compound; symmetry; case; theory; remark; N↑ − N↓ in the atom's Voronoi cell [electrons]
Si; -; Sc interstitial defect, charge 0, spin 3/2, about Td symmetry, nucleus: Si with 4 Si at 2.34 to 2.35 Å, 4.54 Å from the atom with the most spin, mean of 12 alike; r²SCAN on HSE06 geometries; "the ground state is unsure; sensitive to the k-mesh"; 0.016
α-quartz SiO2; P3221, #154; defect pair of a Sn-for-Si substitution and a F interstitial defect, charge 0, spin 1/2, about C1 symmetry, nucleus: Si with 4 O at 1.60 to 1.62 Å, 3.98 Å from the atom with the most spin; PBEsol on HSE06 geometries; HSE06, which gave the structure, may spread the hole too far; 0.000
4H-SiC; -; defect pair of a B-for-C substitution and a H interstitial defect, 4H polytype, charge -1, spin 1/2, on the quasi-cubic site of C, about Cs symmetry, nucleus: Si with 1 H at 1.68 Å, 3 C at 1.87 to 1.90 Å and 1 B at 1.98 Å, 1.68 Å from the atom with the most spin; r²SCAN on HSE06 geometries; this charge is never the stable one; 0.051
β-Si3N4; P63/m, #176; C-for-Si substitution, charge +1, spin 1/2, about Cs symmetry, nucleus: Si with 4 N at 1.73 to 1.75 Å, 3.35 Å from the atom with the most spin, mean of 2 alike; r²SCAN on HSE06 geometries; -; 0.001
monoclinic HfO2; -; S-for-O substitution, charge +3, spin 1/2, on the O site with 3 Hf at a mean 2.08 Å, about C1 symmetry, nucleus: Hf with 6 O at 2.01 to 2.29 Å and 1 S at 2.49 Å, 2.49 Å from the atom with the most spin; DD-PBE0 on HSE06 geometries; this charge is never the stable one; -0.001